Calculated properties

1. hydroxylated m-HfO₂(1̄11) (2.3 terminal OH and 2.3 μ-OH per nm²), band of the O-H stretch of OH bonded to Hf (one mode per cell) at the reacting site before the step O-H* + O-Hf(OH)3* → (O)2Hf(OH)2* + H2O (earlier: HfCl4 binds at O-H and loses Cl as HCl, then H2O replaces the grafted group's Cl with OH, releasing HCl (three times)), in-plane cell area of 1.3 nm²: rev-vdW-DF2 (remark: such values missed their lab check in r2SCAN+rVV10) harmonic vibrational wavenumber ν̃ 3822 1/cm
2. bare (110) surface of InAs, band of the rock of CH3 bonded to Si (mixed with the antisymmetric Si-C stretch of CH3 bonded to Si; the 3rd highest in wavenumber of 3 such; 2 modes per cell) at the reacting site after the step SiMe3(NMe2) → SiMe3* + NMe2*, in-plane cell area of 1.6 nm²: DFT (PBEsol) (remark: the product may have lower forms) harmonic vibrational frequency (intensity-weighted average) 673 1/cm
3. H/Si(110) (H-capped everywhere but the reacting site), band of the Si-H stretch of SiH bonded to three Si (one mode per cell) beside the reacting site before the step SiH2Cl2(g) → SiHCl2* + H* (at two bonded surface atoms (bare Ge and bare Ge)), in-plane cell area of 1.3 nm²: r²SCAN+rVV10 harmonic vibrational wavenumber ν̃ 2143 1/cm, Morse-estimated fundamental ν01 2063 1/cm, harmonic wavenumber ν̃ of the deuterated analogue (D instead of H) 1541 1/cm
4. Ru(0001), with a quarter layer of O in hcp hollows (2×2), band of the C-H stretch of CH3 bonded to C (the lower in wavenumber of 2 such; one mode per cell) at the reacting site after the step ZnEt2 → ZnEt* + Et*, 1.0 nm² cell: rev-vdW-DF2 (remark: such values missed their lab check in r2SCAN+rVV10; the product may have lower forms) harmonic vibrational wavenumber ν̃ 2549 1/cm
5. Ge, Al(Ge), at the measured lattice, charge -1, Td symmetry, local vibrational mode: the only one, 3-fold degenerate: DFT (PBEsol) harmonic frequency calculated in the 64-atom host supercell with one k-point 375 1/cm
6. pristine Au(111) slab, band of the antisymmetric deformation of CH3 bonded to Si (mixed with the umbrella of CH3 bonded to N; 7 modes per cell) at the reacting site after the step SiMe3(NMe2) → SiMe3* + NMe2*, in-plane cell area of 1.2 nm²: r²SCAN+rVV10 (remark: such values missed their lab check in r2SCAN+rVV10; the real surface's full reconstruction is left out; the product may have lower forms) harmonic vibrational frequency (intensity-weighted average) 1433 1/cm, harmonic wavenumber ν̃ of the deuterated analogue (D instead of H) 1045 1/cm
7. (101) surface of α-cristobalite SiO₂ with 4.9 Q³ silanols/nm², band of the antisymmetric deformation of CH3 bonded to C (2 modes per cell) at the reacting site after the step O-MoCl4* + BEt3 → O-MoEtCl3* + BEt2Cl (earlier: MoCl5 binds at O-H and loses Cl as HCl), in-plane cell area of 1.6 nm²: rev-vdW-DF2 (remark: such values missed their lab check in r2SCAN+rVV10; the product may have lower forms) harmonic vibrational frequency (intensity-weighted average) 1425 1/cm
8. 4H-SiC [P6₃mc, No. 186], Si(C)-Nᵢ pair, 4H polytype, charge +1, C1 symmetry, local vibrational mode: the 5th highest of 5, in a phonon gap: DFT (r2SCAN) (remark: its lab check passed, but had no case like this) ω_harm 657 1/cm, ω_harm (defect ²⁸Si → ³⁰Si) 653 1/cm
9. bare Mo(110), band of the antisymmetric deformation of CH3 bonded to three Mo (the higher in wavenumber of 2 such; one mode per cell) at the reacting site after the step GaMe3 → GaMe2* + Me*, 1.1 nm² cell: rev-vdW-DF2 (remark: such values missed their lab check in r2SCAN+rVV10; the product may have lower forms) harmonic vibrational wavenumber ν̃ 1305 1/cm
10. GaN, Na(Ga), charge 0, Cs but nearly C3v symmetry, local vibrational mode: the 2nd highest of 4, mainly a stretch of N-Na, in a phonon gap: PBEsol at r²SCAN's lattice (remark: its lab check passed, but had no case like this) ω_harm 455 1/cm
11. amorphous InGaZnO4 with 6.9 OH per nm², band of the twist of SiH2 bonded to two O (mixed with the bend of OH bonded to two Zn; one mode per cell) at the reacting site after the step O-H* + O-SiH3* → (O)2SiH2* + H2 (earlier: SiH3(NiPr2) binds at O-H and loses NiPr2 as HNiPr2), 1.2 nm² cell: rev-vdW-DF2 (remark: such values missed their lab check in r2SCAN+rVV10; one small patch, and a learned potential made the glass; the product may have lower forms) harmonic vibrational wavenumber ν̃ 713 1/cm
12. β-Si3N4(0001) with 6.0 NH2 and 6.0 NH per nm², band of the rock of CH3 bonded to N (mixed with the antisymmetric deformation of CH3 bonded to N; the highest in wavenumber of 3 such; one mode per cell) at the reacting site after the step N-Hf(NH2)(NMe2)2* + NH3 → N-Hf(NH2)2(NMe2)* + HNMe2 (earlier: Hf(NMe2)4 binds at N-H and loses NMe2 as HNMe2, then NH3 replaces the grafted group's NMe2 with NH2, releasing HNMe2), 1.5 nm² cell: r²SCAN+rVV10 (remark: such values missed their lab check in r2SCAN+rVV10; the product may have lower forms) harmonic vibrational wavenumber ν̃ 1263 1/cm
13. pristine Ir(111) slab, band of the skeletal bend at CH bonded to two C and Co (mixed with the bend of CH bonded to two C and Co; the higher in wavenumber of 2 such; one mode per cell) at the reacting site after the step CoCp(CO)2 → Co(C5H5)(CO)* + CO*, in-plane cell area of 1.0 nm²: DFT (PBEsol) (remark: such values missed their lab check in r2SCAN+rVV10; the product may have lower forms) harmonic vibrational wavenumber ν̃ 802 1/cm
14. 2H-WSe₂, N(Se)-V(Se) pair, 2H polytype, at the measured lattice, charge -1, C1 symmetry, local vibrational mode: the 3rd highest of 4: hybrid DFT (HSE06) (remark: the ground state's spin is unsure) ω_harm 542 1/cm
15. alpha-SnO [P4/nmm, No. 129], Hᵢ, charge +1, C1 but nearly Cs symmetry, local vibrational mode: the 2nd highest of 3, a bend or wag of H across its bond to O: PBEsol at r²SCAN's lattice (remark: the structure may be metastable in r2SCAN) ω_harm 983 1/cm
16. bare (101̄0) surface of AlN, gain peak (mostly the umbrella of CH3 bonded to N) in the infrared difference spectrum (after less before, reacting groups only, field normal to the surface, 20 cm-1 line width) of the step Hf(NMe2)4 → Hf(NMe2)3* + NMe2*, in-plane cell area of 0.9 nm²: r²SCAN+rVV10 (remark: the product may have lower forms) harmonic vibrational wavenumber ν̃ 1453 1/cm